Calculated properties

1. CaCl2 (Fm-3m): DFT-PBE density 2.400 g/cm³, mean distance to the nearest neighbour 2.922 Å, lattice constant a 6.748 Å, mean distance from the Ca site to its 8 nearest neighbours 2.922 Å; vs measured: CaCl2 (C35, Pnnm): density = 2.152 g/cm³
2. calcium titanium oxide CaTiO3 (R3m): DFT-PBE density 3.784 g/cm³, mean distance to the nearest neighbour 1.985 Å, lattice constant a 5.492 Å, mean distance from the Ca site to its 12 nearest neighbours 2.780 Å; vs measured: CaTiO3 (perovskite, Pnma): density = 4020 kg/m³
3. GaAlSb2 (R3m): DFT-PBEsol density 4.878 g/cm³, mean distance to the nearest neighbour 2.654 Å
4. magnesium zinc oxide MgZnO2 (P3m1): DFT-PBE density 4.114 g/cm³, mean distance to the nearest neighbour 1.996 Å
5. MnCoNi (I4mm): DFT-PBEsol (remark: doubtful) density 9.426 g/cm³, mean distance to the nearest neighbour 2.381 Å, lattice constant a 2.419 Å, lattice constant c 10.39 Å, mean distance from the Mn site to its 12 nearest neighbours 2.413 Å
6. ScAlN2 (C2/m): DFT-r2SCAN density 4.193 g/cm³, mean distance to the nearest neighbour 2.042 Å, lattice constant a 10.08 Å, lattice constant b 3.059 Å, lattice constant c 8.482 Å, β of the conventional cell 114.7 °
7. CrNbCN (R3m): DFT-PBE density 7.058 g/cm³, mean distance to the nearest neighbour 2.102 Å, lattice constant a 3.089 Å, lattice constant c 14.60 Å, mean distance from the Cr site to its 6 nearest neighbours 2.130 Å
8. Ga4PNSb2 (I-4): DFT (LDA) density 5.792 g/cm³, mean distance to the nearest neighbour 2.184 Å, lattice constant a 5.527 Å, lattice constant c 10.65 Å, mean distance from the N site to its 4 nearest neighbours 1.978 Å
9. B2SbAs (P-4m2): DFT-PBEsol density 5.764 g/cm³, mean distance to the nearest neighbour 2.141 Å, lattice constant a 3.537 Å, lattice constant c 5.027 Å, mean distance from the As site to its 4 nearest neighbours 2.110 Å
10. In2Au2O3Te3 (C2): DFT-PBEsol density 8.204 g/cm³, mean distance to the nearest neighbour 2.311 Å, lattice constant a 14.28 Å, lattice constant b 3.906 Å, lattice constant c 10.38 Å, β of the conventional cell 132.5 °
11. OsSnTe (Pmn21): DFT-PBEsol density 11.15 g/cm³, mean distance to the nearest neighbour 2.620 Å, lattice constant a 3.220 Å, lattice constant b 6.023 Å, lattice constant c 6.705 Å, mean distance from the Te site to its 4 nearest neighbours 2.711 Å
12. Sr2HfTiO6 (Amm2), started as Cm: DFT-r2SCAN density 6.295 g/cm³, mean distance to the nearest neighbour 2.078 Å, lattice constant a 7.951 Å, lattice constant b 5.724 Å, lattice constant c 5.768 Å